formula, symmetry, functional, hole effective mass along the a axis [m0], "b-axis hole mass mh,b [m0]"
orthorhombic RbPu2F7, Cmmm, DFT (r2SCAN), 20, 46